Simulation summary

Within PBEsol on HSE06 geometries, the gallium–gallium complex (Ga_As–Ga_As) in zinc-blende GaAs (charge -1, spin 1/2, about C1 symmetry, nucleus: As with 4 Ga at 2.45 to 2.47 Å, 3.99 Å from the atom with the most spin) (remark: sensitive to the k-mesh) is found to have an eQV_zz/h at the ⁷⁵As nucleus of -9.86 MHz and an integrated spin magnetization in the atom's Voronoi volume of 0.042 electrons.